SG4 gives Cr3FeCo4 in P2/m, #10 a density of states within about 0.4 eV of the Fermi level of 1.083 states/eV per atom.